* La6YS8 (space group I4/mmm, no. 139): AM05 electronic density of states near the Fermi level (within about 0.4 eV) 0.449 states/eV per atom
* Ru2Si (space group Pnma, no. 62), lead-for-ruthenium substitution (site 2 of 2), 1/16 substitution: HSE06 hybrid DFT electronic density of states near the Fermi level (within about 0.4 eV) 0.417 states/eV per atom
* Nb2WSe2Te4 (space group P3m1, no. 156), neutral tungsten on the tellurium site (site 3 of 4), 36-atom host supercell: r²SCAN+rVV10 electronic density of states near the Fermi level (within about 0.4 eV) 0.452 states/eV per atom
* Sc9ZrIn2 (space group P4/mmm), Hf substituting for Sc (site 2 of 4), 11.1% Hf: HSE06 hybrid DFT electronic density of states near the Fermi level (within about 0.4 eV) 0.912 states/eV per atom
* Zr2Ta3C5 (space group I4/mmm, no. 139), neutral tantalum vacancy (site 2 of 2), 50-atom host supercell: DFT (PBEsol) electronic density of states near the Fermi level (within about 0.4 eV) 0.251 states/eV per atom
* Y8CTe3S3 (space group R-3m), P substituting for S, 1 in 6: HSE12s electronic density of states near the Fermi level (within about 0.4 eV) 0.408 states/eV per atom
* YB2C2 (space group I4/mcm), Sr substituting for Y, 1 in 8: HISS electronic density of states near the Fermi level (within about 0.4 eV) 0.133 states/eV per atom
* LaIrSiN (space group P4/nmm, no. 129), aluminum-for-silicon substitution, 1/8 substitution: r2SCAN meta-GGA electronic density of states near the Fermi level (within about 0.4 eV) 0.320 states/eV per atom